First-principles data

Compound  System  Functional  Remark  Result
a-InGaZnO₄  Ga atom (bonded to 4 O; 3.93 Å from the defect) at an O vacancy (charge 0; the missing O was bonded to 2 Ga and 1 Zn; nearest metals Ga at 1.3 Å, Zn at 1.9 Å, Ga at 2.5 Å, Ga at 3.1 Å and Zn at 3.4 Å)  HSE06 on r2SCAN geometries  such values missed their lab check; a learned potential made the glass  ⁷¹Ga C_Q -11.8 MHz
a-Ga₂O₃  Ga atom (bonded to 4 O; 3.69 Å from the defect) at interstitial H (charge -1; as H on metal; nearest metals Ga at 1.6 Å, Ga at 2.1 Å, Ga at 2.8 Å, Ga at 2.8 Å and Ga at 3.5 Å)  DFT (r2SCAN)  such values missed their lab check; a learned potential made the glass; usually not the lowest form at this charge  ⁷¹Ga C_Q 15.1 MHz; electric-field-gradient (EFG) asymmetry η 0.60
amorphous GaZnO_x (Ga/Zn = 1/2)  Ga atom (bonded to 4 O at 1.84 to 1.89 Å), quenched, defect-free, sample ID 1  r2SCAN with semicore states  such values missed their lab check; a learned potential made the glass  ⁷¹Ga C_Q -24.4 MHz
amorphous In-Ga-Zn oxide (In:Ga:Zn = 2:3:1)  Ga atom (bonded to 5 O; 2.73 Å from the defect) at an O vacancy (charge 0; the missing O was bonded to 1 In and 2 Ga; nearest metals Ga at 1.5 Å, Ga at 1.5 Å, In at 2.3 Å, Ga at 2.7 Å and Ga at 3.5 Å)  HSE06 on r2SCAN geometries  such values missed their lab check; a learned potential made the glass  ⁷¹Ga C_Q -10.2 MHz
a-In–Ga–Zn–O with cation ratio In:Ga:Zn = 2:2:1  Ga atom (bonded to 4 O; 3.86 Å from the defect) at interstitial H (charge +1; as a hydroxyl; nearest metals Ga at 2.4 Å, In at 2.5 Å, Ga at 2.7 Å, Ga at 2.8 Å and In at 3.2 Å)  HSE06 on r2SCAN geometries  such values missed their lab check; a learned potential made the glass  ⁷¹Ga C_Q 18.8 MHz
amorphous In-Ga-Zn oxide (In:Ga:Zn = 1:3:2)  Ga atom (bonded to 4 O; 3.59 Å from the defect) at interstitial H (charge +1; as a hydroxyl; nearest metals Ga at 2.3 Å, Zn at 2.4 Å, Ga at 3.3 Å, Zn at 3.3 Å and Zn at 3.4 Å)  LAK on r2SCAN geometries  such values missed their lab check; a learned potential made the glass  ⁷¹Ga C_Q -12.8 MHz
amorphous InGaO_x (In/Ga = 1/1)  Ga atom (bonded to 6 O at 1.91 to 2.12 Å), quenched, defect-free, sample ID 2  DFT (r2SCAN)  such values missed their lab check; a learned potential made the glass  ⁷¹Ga C_Q 7.6 MHz; electric-field-gradient (EFG) asymmetry η 0.35
amorphous In-Ga-Zn oxide (In:Ga:Zn = 3:2:1)  Ga atom (bonded to 4 O; 2.91 Å from the defect) at an O vacancy holding one H (charge +1; as H on metal; the missing O was bonded to 2 In and 1 Zn; nearest metals In at 1.9 Å, Zn at 2.3 Å, In at 2.6 Å, Ga at 2.9 Å and Ga at 3.3 Å)  HSE06 on r2SCAN geometries  such values missed their lab check; a learned potential made the glass; includes a lasting rearrangement of the glass  ⁷¹Ga C_Q -18.6 MHz